Task: estimate the r2SCAN+rVV10 result for the band of the Si-O stretch of OH bonded to Hf and Si (one mode per cell) at the reacting site before the step O-HfBr3* + H2S → O-HfBr2(SH)* + HBr (earlier: HfBr4 binds at O-H and loses Br as HBr) on α-cristobalite SiO$_2$(101) with a single-silanol density of 4.9 nm⁻² (in-plane cell area of 1.6 nm²) (remark: such values missed their lab check in r2SCAN+rVV10; less sure, as it couples to atoms that were held).
Answer: harmonic wavenumber 826 cm-1 and harmonic wavenumber with D in place of H 808 cm-1